Within PBEsol on HSE06 geometries, a Mg–Cl defect pair (Mg_Al–Cl_O) in α-alumina in R-3c (charge +1, spin 1/2, about C1 symmetry, nucleus: Al with 6 O at 1.86 to 1.96 Å, 1.96 Å from the atom with the most spin) (remark: this charge is never the stable one) is found to have a quadrupole coupling eQVzz/h of ²⁷Al of 2.97 MHz and a net spin on the atom (in its Voronoi cell) of -0.003 electrons.